Calculated properties

We ran PET-OMAD-S (machine-learned potential) on cubic Lu3TiN4 (Pm-3m) and found that its bulk modulus K is 192 GPa. We ran LDA on monoclinic Ba2NBr (C2/m) and found that its V/N is 27.5 Å3/atom.